C3 Ta4 (space group R3m) by PBE → density of states N(E) averaged over approximately E$_F$ ± 0.2 eV 0.246 states/eV per atom
NbSnS2Se2 (space group P3m1), +1.6% biaxial strain in the (0001) plane by vdW-DF-cx → density of states N(E) averaged over approximately E$_F$ ± 0.2 eV 0.458 states/eV per atom
Ge2 Pd3 Pt2 Si3 (space group P3m1) by LDA → density of states N(E) averaged over approximately E$_F$ ± 0.2 eV 0.384 states/eV per atom
TaGeSi (space group I4mm) by PBE → density of states N(E) averaged over approximately E$_F$ ± 0.2 eV 0.284 states/eV per atom, mean Fermi speed 7.648 10⁵ m/s
Ag1 In2 Sr1 (space group P4/mmm) by PBEsol → density of states N(E) averaged over approximately E$_F$ ± 0.2 eV 0.360 states/eV per atom, mean Fermi speed 6.960 10⁵ m/s
Ag1 Cu5 Sn2 (space group Pm), biaxial ε$_∥$ = +1%, (010) plane by PBE (remark: doubtful) → density of states N(E) averaged over approximately E$_F$ ± 0.2 eV 0.279 states/eV per atom
B3 P4 Sc1 (space group R3m), under 3 GPa by GFN1-xTB (tight binding) → density of states N(E) averaged over approximately E$_F$ ± 0.2 eV 1.171 states/eV per atom
Ge1 Pd2 Pt2 Si3 (space group Pm) by r2SCAN → density of states N(E) averaged over approximately E$_F$ ± 0.2 eV 0.256 states/eV per atom
In1 Pd3 (space group Pm$\bar{3}$m) by r2SCAN → density of states N(E) averaged over approximately E$_F$ ± 0.2 eV 0.701 states/eV per atom, mean Fermi speed 3.842 10⁵ m/s, polycrystalline shear modulus in the Voigt-Reuss-Hill approximation 42.18 GPa, VRH Young's modulus 116.3 GPa, ΔE relative to I4/mmm (form 1) 31.58 meV atom⁻¹, Poisson's ratio (Voigt–Reuss–Hill average) 0.379
F1 H1 Sn2 (space group P$\bar{4}$m2), under 6 GPa by r2SCAN → density of states N(E) averaged over approximately E$_F$ ± 0.2 eV 0.317 states/eV per atom
Al1 Ti1 (space group P4/nmm) by LAK → density of states N(E) averaged over approximately E$_F$ ± 0.2 eV 0.924 states/eV per atom, mean Fermi speed 2.977 10⁵ m/s
Au3 La1 (space group P4/mmm) by PBE → density of states N(E) averaged over approximately E$_F$ ± 0.2 eV 0.444 states/eV per atom, mean Fermi speed 6.488 10⁵ m/s, polycrystalline shear modulus in the Voigt-Reuss-Hill approximation 12.41 GPa, VRH Young's modulus 35.37 GPa, second-order elastic constant C$_{11}$ 100.4 GPa, second-order elastic constant C$_{12}$ 67.07 GPa
Ni1 Pd1 (space group R$\bar{3}$m) by PBEsol → density of states N(E) averaged over approximately E$_F$ ± 0.2 eV 1.581 states/eV per atom, mean Fermi speed 2.648 10⁵ m/s, electron spin polarization in an energy window around E$_F$ -65.95 %, highest spin moment of any atom 0.772 Bohr magnetons
Mo1 S6 Ta1 W1, two-dimensional crystal by r2SCAN → density of states N(E) averaged over approximately E$_F$ ± 0.2 eV 0.274 states/eV per atom
Ge4 Ni2 Pd1 Pt1 (space group Pm), [100], [010] shear strain component = +3% by LDA → density of states N(E) averaged over approximately E$_F$ ± 0.2 eV 0.352 states/eV per atom, energy relative to the unstrained structure 4.062 meV atom⁻¹, shear component of the stress tensor 3.054 GPa
In3 Pb2 Se2 (space group R$\bar{3}$m) by r2SCAN+rVV10 → density of states N(E) averaged over approximately E$_F$ ± 0.2 eV 0.566 states/eV per atom
Au3 Pt4 (space group R3m) by PBE → density of states N(E) averaged over approximately E$_F$ ± 0.2 eV 0.930 states/eV per atom
ZrSc3N4 (space group Pm-3m) by PBEsol → density of states N(E) averaged over approximately E$_F$ ± 0.2 eV 0.144 states/eV per atom, polycrystalline shear modulus in the Voigt-Reuss-Hill approximation 177.7 GPa, VRH Young's modulus 424.5 GPa, second-order elastic constant C$_{11}$ 485.7 GPa, second-order elastic constant C$_{12}$ 104.6 GPa, second-order elastic constant C$_{44}$ 169.6 GPa
Mn1 Pt1 (space group P4/mmm) by r2SCAN (remark: not the ground state) → density of states N(E) averaged over approximately E$_F$ ± 0.2 eV 0.231 states/eV per atom, mean Fermi speed 9.904 10⁵ m/s, electron spin polarization in an energy window around E$_F$ -3.78 %, polycrystalline shear modulus in the Voigt-Reuss-Hill approximation 81.37 GPa, VRH Young's modulus 212.8 GPa, second-order elastic constant C$_{11}$ 294.6 GPa
Al1 Ga3 (space group I4/mmm), under 8 GPa by PBEsol → density of states N(E) averaged over approximately E$_F$ ± 0.2 eV 0.396 states/eV per atom, mean Fermi speed 14.65 10⁵ m/s
Mo1 N2 Nb1 (space group P4/mmm), lattice fixed to that of ZrNbN$_2$ by PBEsol → density of states N(E) averaged over approximately E$_F$ ± 0.2 eV 0.694 states/eV per atom, mean Fermi speed 5.090 10⁵ m/s, highest spin moment of any atom 0.000 Bohr magnetons
theta-Al2Cu (space group I4/mcm) by rev-vdW-DF2 → density of states N(E) averaged over approximately E$_F$ ± 0.2 eV 0.335 states/eV per atom
C1 Si1 Ta2 (space group Pmmn), under 12 GPa by WC → density of states N(E) averaged over approximately E$_F$ ± 0.2 eV 0.520 states/eV per atom
Ag1 Cu2 Sn1 (space group P3m1) by PBEsol (remark: doubtful) → density of states N(E) averaged over approximately E$_F$ ± 0.2 eV 0.330 states/eV per atom